Computed values

## HfW2/diamond(001) interface
DFT-r2SCAN results
interface energy E_int: 3.84 J/m2